Computed values

cubic Cs2HfF6 (caesium hexafluorohafnate) in Fm-3m, #225; the Bethe-Salpeter equation (on r2SCAN's bands); E_b^BSE (lowest singlet exciton) 3.238 eV; E(first bright exciton) − E(S_1) 97 meV; first bright exciton's total oscillator strength 0.54 per nm³; first bright exciton's oscillator strength in its most strongly absorbed polarisation 0.5 per nm³; singlet–triplet energy gap ΔE_ST 375.4 meV
hexagonal AlV4GeC2 in P-6m2, #187; DFT-r2SCAN; computed band-gap energy 0.00 eV
triclinic Fe10Mn10B19 in P1, #1; DFT-r2SCAN; maximum on-site magnetic moment 2.57 Bohr magnetons; saturation magnetisation μ_0M_s 1.48 T; Fermi-level spin polarization magnitude 0.0 %; energy gain of the FM state over the most stable alternative spin configuration 44 meV per magnetic atom
cubic RhCoMn2 in Fm-3m, #225, transition: Curie; PBE linear response, mean field; MFA Curie temperature from linear-response J_ij 727 K
Ag2TeSe2S in Cc; HSEsol; E_f -0.09 eV atom⁻¹
K2CuRhCl6 in Fm-3m; DFT-HSE06; computed direct band gap 2.06 eV
triclinic TcCuF6 in P-1, #2; DFT-r2SCAN; total magnetic moment per atom 0.00 μB/atom
tetragonal AuCuCs2Br6 in I4/mmm, #139; r2SCAN+rVV10; E_f -1.08 eV atom⁻¹
tetragonal Pd2GdSi2 in I4/mmm, #139; DFT-r2SCAN; total magnetic moment per atom 0.00 μB/atom
orthorhombic AlPO4 (aluminium orthophosphate) in Fddd, #70; DFT-HSE06; computed direct band gap 7.42 eV
tetragonal ZnBa2O2Te in P4/mmm, #123; DFT-HSE06; computed direct band gap 0.94 eV
hexagonal NiKSe in P63/mmc, #194; DFT-PBEsol (remark: the magnetic order is undecided); maximum on-site magnetic moment 0.26 Bohr magnetons; saturation magnetisation μ_0M_s 0.00 T; Fermi-level spin polarization magnitude 0.0 %; energy gain of the FM state over the most stable alternative spin configuration 0.0 meV per magnetic atom